Simulation summary

We ran rev-vdW-DF2 on a 2D sheet of ZrPtS₂Te₂ [Pm] (1-layer) and found that its heat of formation is -0.7 eV atom⁻¹.
When Li9Si4 [P63/mmc] is calculated with PW91, the heat of formation is -0.3 eV atom⁻¹.